DFT results

We ran r2SCAN+rVV10 on a loss peak (mostly the antisymmetric C-H stretch of CH3 bonded to N; the higher in wavenumber of 2 such) in the infrared difference spectrum (after less before, reacting groups only, field normal to the surface, 20 cm-1 line width) of the step O-Hf(NEtMe)(OH)2* + H2O → O-Hf(OH)3* + HNEtMe (earlier: Hf(NEtMe)4 binds at O-H and loses NEtMe as HNEtMe, then H2O replaces the grafted group's NEtMe with OH, releasing HNEtMe (twice)) on (101) surface of α-cristobalite SiO₂ with 4.9 Q³ silanols/nm² (1.6 nm² cell) (remark: such values missed their lab check in r2SCAN+rVV10; the product may have lower forms) and found that its band position (harmonic approximation) is 3035 cm^-1.